Crystal, System, Method, Remark, Result
bare Si(001)-2×1, "band of the Si-P stretch of PH2 bonded to Si (mixed with the motion of the slab's own bonds; one mode per cell) at the reacting site after the step PH3(g) → PH2* + H* (at the two atoms of one dimer (bare Si and bare Si)), cell covering 2.4 square nanometres", r²SCAN+rVV10, the product may have lower forms, average bond length for the stretching mode 2.269 Å; longitudinal Cartesian force constant between the bonded atoms 9.3 eV/Å²; relative weight of the specified vibration in the band 73 %
amorphous SiO2 with 4.1 OH per nm², "band of the symmetric C-H stretch of CH3 bonded to Si (2 modes per cell) at the reacting site after the step O-H* + SiMe3Cl → O-SiMe2Cl* + CH4, 1.5 nm² cell", DFT (PBEsol), "one small patch, and a learned potential made the glass; the product may have lower forms", average bond length for the stretching mode 1.103 Å